| Crystal | Space group | System | Theory | Remark | Result |
|---|---|---|---|---|---|
| N_O in amorphous In-Ga-Zn-O (In:Ga:Zn = 2:2:1) | - | charge -1, as a nitride ion, with N bonded to In at 2.05 Å, Zn at 2.07 Å, In at 2.08 Å, In at 2.12 Å | DFT (r2SCAN) | a learned potential made the glass | highest harmonic wavenumber of the defect's atoms, with the host held 658 cm-1; Bader charge of that N -1.49 e |
| borophosphosilicate glass with three B and two P to 14 Si (modelled as Si28B6P4O75) | - | reaction Si-O + NH3 → Si-NH2 + H-O of one molecule with one Si-O bond, at one 1.63 Å bond picked for a low transition state, with the attacked Si bonded to 4 O, and the leaving O to 1 P and 1 Si at an angle of 151° to the bond | r2SCAN+rVV10 | the glass is a bond-switching model | zero-point correction to the energy of the molecule beside the bond before it reacts (relative to the free gas and the empty glass) 0.14 eV; zero-point correction to the reaction energy (from the free gas and the empty glass) 0.06 eV |
| gas-phase reaction GaH2(OtBu) → GaH2(OH) + Me2C=CH2 | - | - | CCSD(T)//PBE0-D3(BJ) | not checked against measurements | reaction enthalpy at 298 K 57.0 kJ/mol |
| sinoite (Si2ON2) | - | Re(Si), using elemental reference phases for the atomic chemical potentials | rev-vdW-DF2 with HSE06 band edges | not checked against measurements | formation energy with Fermi level in mid gap 6.63 eV; most stable charge with Fermi level in mid gap 0.00 e |
| the reaction Ru(PF2)(PF3)2* → Ru(PF3)2* + PF2* on Ru(0001) | - | - | harmonic transition-state theory on r2SCAN+rVV10//rev-vdW-DF2 | the same calculation in rev-vdW-DF2 missed its lab check on barriers | log10 of the forward rate constant in s⁻¹ (200 °C) 5.8; log10 of the forward rate constant in s⁻¹ (300 °C) 6.9; log10 of the forward rate constant in s⁻¹ (400 °C) 7.7; log10 of the backward rate constant in s⁻¹ (300 °C, per site at unit coverages) 7.4 |
| gaseous Ir(allyl)2 | - | name: bis(allyl)iridium | ωB97M-V//ωB97X-D3(BJ) | - | change in the anion's energy on relaxing from the neutral's geometry -0.18 eV |
| alpha-Al2O3 | #167 | C(Al)–V(Al) center, charge -1, spin 1/2, about C1 symmetry, nucleus: C with 3 O at 1.28 to 1.29 Å, part of the defect, 2.88 Å from the atom with the most spin | r2SCAN on HSE06 geometries | in a test radical the isotropic part was over 25% off the all-electron value | isotropic ¹³C hyperfine coupling a -0.05 MHz; axial ¹³C hyperfine coupling b (A∥ = a + 2b) 0.57 MHz |
| the aqueous equilibrium [MoO2F(OH)(H2O)2] + HF ⇌ [MoO2F2(H2O)2] + H2O | - | - | ωB97M-V/C-PCM//B3LYP-D4 with no outer waters | not checked against measurements, and ωB97M-V/SMD's mean absolute error on binding constants is 8.1 log units | log10 of the equilibrium constant at 25 °C 5.1 |
| monoclinic ZrO2 | P21/c | Tc on Zr's site, in its lowest form at each charge | hybrid DFT (HSE06) | the supercell may bias an open shell's anisotropy; not checked against measurements | lowest principal value of the elastic dipole (positive if it expands the crystal) (charge +1, Fermi level at the valence band top) -11.0 eV; middle principal value of the elastic dipole (positive if it expands the crystal) (charge +1, Fermi level at the valence band top) -8.5 eV; highest principal value of the elastic dipole (positive if it expands the crystal) (charge +1, Fermi level at the valence band top) -5.3 eV |
| pyrite-type NiAs2 | Pa-3 | r2SCAN structure | LAK + Boltzmann transport with a constant mean free path | not checked against measurements | transverse orbital magnetoresistance Δρ/ρ (averaged over three axes, with field times mean free path at 100 T nm) 2.9 %; transverse orbital magnetoresistance Δρ/ρ (averaged over three axes, with field times mean free path at 1000 T nm) 150 %; longitudinal orbital magnetoresistance Δρ/ρ (averaged over three axes, with field times mean free path at 100 T nm) 0.36 %; longitudinal orbital magnetoresistance Δρ/ρ (averaged over three axes, with field times mean free path at 1000 T nm) 4.2 % |
| beta-Ga2O3 | - | Ag(Ga), Ga site with O coordination number 6 and average bond distance 2.00 Å, supercell moment 2 μB for charge 0, 1 μB for charge -1 | DFT (r2SCAN) | this method missed its lab check | transition level above valence band (0/-1) 1.74 eV; transition level below conduction band (0/-1) 1.28 eV |
| the reaction CHNH2* → CHNH* + H* on Si-terminated C54-TiSi2(111) | - | - | optB88-vdW//rev-vdW-DF2 | the same calculation in rev-vdW-DF2 missed its lab check | activation barrier from the adsorbed reactant 1.04 eV |